Simulation summary

| crystal | symmetry | system | theory | theoretical band gap [eV] |
|---|---|---|---|---|
| NbVW2 | P2/m | -2.4% uniaxial strain along [010] | SCAN | 0.0 |